Calculated properties

Crystal & Symmetry & System & Theory & Remark & log₁₀ K$_{pair}$ at 100 °C (dilute-limit equilibrium ratio of pair concentration to the product of isolated-solute concentrations, all per host atom) & log₁₀ K$_{pair}$ at 400 °C (dilute-limit equilibrium ratio of pair concentration to the product of isolated-solute concentrations, all per host atom) \\
\hline
elemental ruthenium & P6$_3$/mmc & defect pair of titanium and off-center fluorine, each replacing one ruthenium atom,, periodic simulation cell of 96 sites & PBEsol on rescaled r2SCAN geometries & not checked against measurements; may include binding to the vacancy beside F; the interaction reaches far, so further shells and periodic images may matter; only an order of magnitude, with no vibrational entropy & 13.5 & 7.7 \\
copper & Fm$\bar{3}$m & Co-Mn complex formed by replacing two Cu atoms with one Co and one Mn, periodic simulation cell of 108 sites & r2SCAN & not checked against measurements; a lower filling of the d orbitals may be missing; only an order of magnitude, with no vibrational entropy & 2.0 & 1.8 \\